Simulation summary

formula & space group & functional & result \\
\hline
MgHgTe2 & P-4m2 & r2SCAN+rVV10 shifted to the HSE06 gap & refractive index perpendicular to the c axis at 589 nm 3.22; refractive index nc at 589 nm 3.19 \\
RbNaScCl₅ & C2/c, monoclinic & r2SCAN+rVV10 shifted to the HSE06 gap & refractive index nc at 589 nm 1.68; refractive index at 589 nm normal to the bc plane 1.70; refractive index nb at 589 nm 1.70 \\